DFT results

r²SCAN+rVV10 run on CF₄ adsorbate on a bare silicon (100) substrate, p(2×2) buckled-dimer surface, coverage 0.85 per nm², intact finished: distortion energy of the surface on adsorption = 0.00 eV, E(adsorbate in adsorbed geometry) − E(relaxed free adsorbate) = 0.00 eV, interaction term of the adsorption energy, with adsorbate and surface in their deformed geometries = -0.21 eV, nonlocal correlation contribution to the adsorption energy (dispersion) = -0.14 eV, ΔZPE of adsorption = 0.01 eV, highest harmonic wavenumber of the adsorbate = 1242 1/cm
r²SCAN+rVV10 run on aniline adsorbed on bare Co(0001), coverage 1.19 per nm², intact finished: distortion energy of the surface on adsorption = 0.26 eV, E(adsorbate in adsorbed geometry) − E(relaxed free adsorbate) = 0.92 eV, interaction term of the adsorption energy, with adsorbate and surface in their deformed geometries = -3.27 eV, nonlocal correlation contribution to the adsorption energy (dispersion) = -0.79 eV
r²SCAN+rVV10 run on N2O adsorbed on hydroxylated wurtzite ZnO(0001), with 5.6 bridging OH per nm², coverage 0.92 per nm², intact (remark: the slab has an unscreened polarization field) finished: distortion energy of the surface on adsorption = 0.02 eV, E(adsorbate in adsorbed geometry) − E(relaxed free adsorbate) = 0.00 eV, interaction term of the adsorption energy, with adsorbate and surface in their deformed geometries = -0.37 eV, nonlocal correlation contribution to the adsorption energy (dispersion) = -0.19 eV, ΔZPE of adsorption = 0.02 eV, highest harmonic wavenumber of the adsorbate = 2332 1/cm
r²SCAN+rVV10 run on BuOH adsorbed on α-cristobalite SiO2(101) with 4.9 single silanols per nm², coverage 0.61 per nm², intact finished: distortion energy of the surface on adsorption = 0.28 eV, E(adsorbate in adsorbed geometry) − E(relaxed free adsorbate) = 0.04 eV, interaction term of the adsorption energy, with adsorbate and surface in their deformed geometries = -1.30 eV, nonlocal correlation contribution to the adsorption energy (dispersion) = -0.25 eV
r²SCAN+rVV10 run on O₃* on rutile TiO₂(110) fluorinated with 5.2 on-top and 5.2 bridging F per nm², coverage 0.87 per nm², intact (remark: the surface is metastable, as it has a lower form) finished: distortion energy of the surface on adsorption = 0.01 eV, E(adsorbate in adsorbed geometry) − E(relaxed free adsorbate) = 0.00 eV, interaction term of the adsorption energy, with adsorbate and surface in their deformed geometries = -0.26 eV, nonlocal correlation contribution to the adsorption energy (dispersion) = -0.14 eV, ΔZPE of adsorption = 0.03 eV, highest harmonic wavenumber of the adsorbate = 1241 1/cm
r²SCAN+rVV10 run on HCl adsorbed on a free monolayer of MoSe2, coverage 0.66 per nm², intact finished: distortion energy of the surface on adsorption = 0.00 eV, E(adsorbate in adsorbed geometry) − E(relaxed free adsorbate) = 0.00 eV, interaction term of the adsorption energy, with adsorbate and surface in their deformed geometries = -0.17 eV, nonlocal correlation contribution to the adsorption energy (dispersion) = -0.09 eV, ΔZPE of adsorption = 0.02 eV, highest harmonic wavenumber of the adsorbate = 2795 1/cm
r²SCAN+rVV10 run on H2O adsorbed on bare Cu(100), coverage 0.99 per nm², intact finished: distortion energy of the surface on adsorption = 0.03 eV, E(adsorbate in adsorbed geometry) − E(relaxed free adsorbate) = 0.00 eV, interaction term of the adsorption energy, with adsorbate and surface in their deformed geometries = -0.53 eV, nonlocal correlation contribution to the adsorption energy (dispersion) = -0.12 eV, ΔZPE of adsorption = 0.06 eV, highest harmonic wavenumber of the adsorbate = 3783 1/cm
r²SCAN+rVV10 run on InEt3 adsorbed on hydroxylated α-Al2O3(0001), with 15.3 bridging OH per nm², coverage 0.73 per nm², intact finished: distortion energy of the surface on adsorption = 0.16 eV, E(adsorbate in adsorbed geometry) − E(relaxed free adsorbate) = 0.34 eV, interaction term of the adsorption energy, with adsorbate and surface in their deformed geometries = -1.92 eV, nonlocal correlation contribution to the adsorption energy (dispersion) = -0.60 eV
r²SCAN+rVV10 run on HNMe2 adsorbed on bare Pt(111), coverage 0.94 per nm², intact finished: distortion energy of the surface on adsorption = 0.09 eV, E(adsorbate in adsorbed geometry) − E(relaxed free adsorbate) = 0.05 eV, interaction term of the adsorption energy, with adsorbate and surface in their deformed geometries = -1.84 eV, nonlocal correlation contribution to the adsorption energy (dispersion) = -0.41 eV
r²SCAN+rVV10 run on NH₂ adsorbate on a bare germanium (100) substrate, p(2×2) buckled-dimer surface, coverage 0.78 per nm², intact finished: distortion energy of the surface on adsorption = 0.68 eV, E(adsorbate in adsorbed geometry) − E(relaxed free adsorbate) = 0.03 eV, interaction term of the adsorption energy, with adsorbate and surface in their deformed geometries = -3.47 eV, nonlocal correlation contribution to the adsorption energy (dispersion) = -0.10 eV, ΔZPE of adsorption = 0.17 eV, highest harmonic wavenumber of the adsorbate = 3594 1/cm
r²SCAN+rVV10 run on (benzene)(1,3-cyclohexadiene)ruthenium adsorbed on hydroxylated monoclinic HfO2(-111), with 2.3 terminal OH and 2.3 bridging OH per nm², coverage 0.76 per nm², intact finished: distortion energy of the surface on adsorption = 0.09 eV, E(adsorbate in adsorbed geometry) − E(relaxed free adsorbate) = 0.05 eV, interaction term of the adsorption energy, with adsorbate and surface in their deformed geometries = -1.08 eV, nonlocal correlation contribution to the adsorption energy (dispersion) = -0.60 eV
r²SCAN+rVV10 run on Hf(OtBu)4 adsorbed on TiN(111), with a full layer of NH in the places of the next N, coverage 0.68 per nm², intact (remark: an idealized termination) finished: distortion energy of the surface on adsorption = 0.04 eV, E(adsorbate in adsorbed geometry) − E(relaxed free adsorbate) = 0.06 eV, interaction term of the adsorption energy, with adsorbate and surface in their deformed geometries = -1.13 eV, nonlocal correlation contribution to the adsorption energy (dispersion) = -0.93 eV
r²SCAN+rVV10 run on benzotriazole adsorbed on Si0.5Ge0.5(100)-(2×1), with one H on each dimer atom, coverage 0.82 per nm², intact (remark: one random arrangement of the alloy) finished: distortion energy of the surface on adsorption = 0.01 eV, E(adsorbate in adsorbed geometry) − E(relaxed free adsorbate) = 0.00 eV, interaction term of the adsorption energy, with adsorbate and surface in their deformed geometries = -0.42 eV, nonlocal correlation contribution to the adsorption energy (dispersion) = -0.30 eV
r²SCAN+rVV10 run on SiH₂Cl₂ at the H-terminated 4H-SiC(0001) surface, one H atom per topmost Si, coverage 1.02 per nm², intact finished: distortion energy of the surface on adsorption = 0.00 eV, E(adsorbate in adsorbed geometry) − E(relaxed free adsorbate) = 0.00 eV, interaction term of the adsorption energy, with adsorbate and surface in their deformed geometries = -0.24 eV, nonlocal correlation contribution to the adsorption energy (dispersion) = -0.19 eV, ΔZPE of adsorption = 0.01 eV, highest harmonic wavenumber of the adsorbate = 2276 1/cm
r²SCAN+rVV10 run on Hf(OMe)4 adsorbed on bare Mo(110), coverage 0.89 per nm², intact finished: distortion energy of the surface on adsorption = 0.42 eV, E(adsorbate in adsorbed geometry) − E(relaxed free adsorbate) = 3.04 eV, interaction term of the adsorption energy, with adsorbate and surface in their deformed geometries = -6.75 eV, nonlocal correlation contribution to the adsorption energy (dispersion) = -0.93 eV
r²SCAN+rVV10 run on EtSH adsorbed on bare GaAs(110), coverage 0.74 per nm², intact finished: distortion energy of the surface on adsorption = 0.17 eV, E(adsorbate in adsorbed geometry) − E(relaxed free adsorbate) = 0.04 eV, interaction term of the adsorption energy, with adsorbate and surface in their deformed geometries = -1.26 eV, nonlocal correlation contribution to the adsorption energy (dispersion) = -0.26 eV